| crystal | space group | case | method | remark | result | lab value |
|---|---|---|---|---|---|---|
| MgCo3O4 | P3m1 | - | DFT-PBEsol | - | calculated density 4.898 g/cm³; average distance from each atom to its closest neighbor 1.929 Å; lattice parameter along the a axis 3.176 Å; length of lattice vector c 10.29 Å; average Co-site bond length (4 nearest neighbors) 1.938 Å | - |
| Pb | Im-3m | - | DFT-PBEsol | - | calculated density 11.53 g/cm³; average distance from each atom to its closest neighbor 3.385 Å; lattice parameter along the a axis 3.908 Å; average Pb-site bond length (8 nearest neighbors) 3.385 Å | Pb (Fm-3m): density 11340 kg/m³ (sheet) |
| TaAg | Cmmm | - | DFT-PBE | - | calculated density 13.43 g/cm³; average distance from each atom to its closest neighbor 2.760 Å; lattice parameter along the a axis 3.195 Å; b lattice parameter 4.501 Å; length of lattice vector c 4.967 Å; average Ta-site bond length (14 nearest neighbors) 3.046 Å | - |
| ZnAl2O4 spinel | Fd-3m | - | DFT-PBEsol | - | calculated density 4.598 g/cm³; average distance from each atom to its closest neighbor 1.921 Å; lattice parameter along the a axis 8.091 Å; average Al-site bond length (6 nearest neighbors) 1.917 Å | density 4.607 g/cm³ (gahnite), a = 8.1 Å (H1_1 (spinel type), diffraction) |
| ScTe | Fm-3m | - | DFT-PBE | - | calculated density 5.588 g/cm³; average distance from each atom to its closest neighbor 2.949 Å; lattice parameter along the a axis 5.897 Å; average Te-site bond length (6 nearest neighbors) 2.949 Å | ScTe (hexagonal, P63/mmc): density 5.65 g/cm³ (298 K) |
| Ga2HfZrP4F2 | Imm2 | at p = 8 GPa | DFT-PBEsol | - | calculated density 6.213 g/cm³; average distance from each atom to its closest neighbor 2.240 Å; largest F–ligand distance in the first coordination shell 2.313 Å; dilatation ΔV/V -18.79 % | - |
| Sn3Ge3As8 | R3 | - | DFT-PBE | - | calculated density 5.332 g/cm³; average distance from each atom to its closest neighbor 2.546 Å; lattice parameter along the a axis 12.70 Å; length of lattice vector c 7.854 Å; average As-site bond length (3 nearest neighbors) 2.598 Å | - |
| Sc2MnFeO6 | R3 | - | DFT-PBE | not the ground state | calculated density 4.534 g/cm³; average distance from each atom to its closest neighbor 1.983 Å; lattice parameter along the a axis 5.191 Å; length of lattice vector c 13.97 Å; average Sc-site bond length (6 nearest neighbors) 2.136 Å | - |
| Hf2Si | I4/mcm | - | DFT-PBEsol | - | calculated density 11.67 g/cm³; average distance from each atom to its closest neighbor 2.711 Å; lattice parameter along the a axis 6.524 Å; length of lattice vector c 5.151 Å; average Hf-site bond length (15 nearest neighbors) 3.152 Å | density 11.7 g/cm³ (tetragonal, calculated from lattice constants), a = 6.48, c = 5.21 Å (tetragonal) |
| AlTaO4 | P-4m2 | - | DFT-PBEsol | - | calculated density 7.710 g/cm³; average distance from each atom to its closest neighbor 1.910 Å; lattice parameter along the a axis 3.386 Å; length of lattice vector c 5.108 Å; average Al-site bond length (4 nearest neighbors) 1.910 Å | AlTaO4 (alumotantite, Pbcn): density 7.47 g/cm³ |
| SiGe | Imm2 | - | DFT-PBE | - | calculated density 3.604 g/cm³; average distance from each atom to its closest neighbor 2.397 Å; lattice parameter along the a axis 3.956 Å; b lattice parameter 6.849 Å; length of lattice vector c 6.851 Å; average Ge-site bond length (4 nearest neighbors) 2.447 Å | - |
| CsBaI3 | Pm-3m | - | DFT-PBEsol | - | calculated density 3.728 g/cm³; average distance from each atom to its closest neighbor 3.583 Å; lattice parameter along the a axis 6.618 Å; average Ba-site bond length (6 nearest neighbors) 3.309 Å | CsBaI3 (phase not stated): density 4.8 g/cm³ (single crystal, Eu-doped) |
| InAlBi2 | P3m1 | - | DFT-PBEsol | - | calculated density 6.662 g/cm³; average distance from each atom to its closest neighbor 2.794 Å; lattice parameter along the a axis 4.608 Å; length of lattice vector c 7.588 Å; average Al-site bond length (4 nearest neighbors) 2.783 Å | - |
| LiYSeTe | P3m1 | - | DFT-PBE | - | calculated density 4.799 g/cm³; average distance from each atom to its closest neighbor 2.902 Å; lattice parameter along the a axis 4.160 Å; length of lattice vector c 6.982 Å; average Y-site bond length (7 nearest neighbors) 3.040 Å | - |
| GaY2N3 | P3m1 | - | DFT-PBE | - | calculated density 4.947 g/cm³; average distance from each atom to its closest neighbor 2.118 Å; lattice parameter along the a axis 3.687 Å; length of lattice vector c 16.51 Å; average Y-site bond length (4 nearest neighbors) 2.244 Å | - |
| YAlO3 | R32 | - | DFT-PBE | - | calculated density 4.674 g/cm³; average distance from each atom to its closest neighbor 2.025 Å; lattice parameter along the a axis 5.379 Å; length of lattice vector c 13.94 Å; average Al-site bond length (6 nearest neighbors) 1.997 Å | YAlO3 (Pnma): density 5.37 g/cm³ (298 K, Ce-activated) |
| BaAl2HfO6 | R32 | - | DFT-PBEsol | - | calculated density 7.170 g/cm³; average distance from each atom to its closest neighbor 1.993 Å; lattice parameter along the a axis 5.340 Å; length of lattice vector c 13.11 Å; average Hf-site bond length (3 nearest neighbors) 2.046 Å | - |
| α-CsPbI3 | - | - | DFT-PBEsol | - | calculated density 4.880 g/cm³; average distance from each atom to its closest neighbor 3.389 Å; lattice parameter along the a axis 6.260 Å; average Pb-site bond length (6 nearest neighbors) 3.130 Å | a = 6.289 Å (cubic perovskite) |
| AlBr3 | C2/m | - | PBE+D3(BJ) | - | calculated density 4.079 g/cm³; average distance from each atom to its closest neighbor 2.509 Å; lattice parameter along the a axis 6.339 Å; b lattice parameter 10.97 Å; length of lattice vector c 6.572 Å; cell angle beta (conventional cell) 108.2 degrees | AlBr3 (monoclinic, P21/c): density 3.205 g/cm³ |
| PbCdO2 | C2/m | - | rev-vdW-DF2 | - | calculated density 9.029 g/cm³; average distance from each atom to its closest neighbor 2.252 Å; lattice parameter along the a axis 5.027 Å; b lattice parameter 4.964 Å; length of lattice vector c 10.38 Å; cell angle beta (conventional cell) 92.73 degrees | - |
| CaSc2ZrO6 | P4/mmm | - | DFT-PBEsol | - | calculated density 4.309 g/cm³; average distance from each atom to its closest neighbor 2.117 Å; lattice parameter along the a axis 3.884 Å; length of lattice vector c 8.104 Å; average Ca-site bond length (4 nearest neighbors) 2.746 Å | - |
| ZrTi3N4 | Imma | - | DFT-PBEsol | - | calculated density 6.017 g/cm³; average distance from each atom to its closest neighbor 2.102 Å; lattice parameter along the a axis 4.319 Å; b lattice parameter 4.321 Å; length of lattice vector c 17.21 Å | - |
| Sb2Te3 | C2/c | at p = 2 GPa | PBE+D3(BJ) | - | calculated density 7.330 g/cm³; average distance from each atom to its closest neighbor 2.960 Å; shortest distance between antimony and a neighbouring atom 2.947 Å | Sb2Te3 (rhombohedral, R-3m) at ambient pressure: density 6.5 g/cm³ |
| CdHfO3 | C2/m | - | DFT-r2SCAN | - | calculated density 8.290 g/cm³; average distance from each atom to its closest neighbor 2.060 Å; lattice parameter along the a axis 12.19 Å; b lattice parameter 3.251 Å; length of lattice vector c 7.173 Å; cell angle beta (conventional cell) 107.1 degrees | - |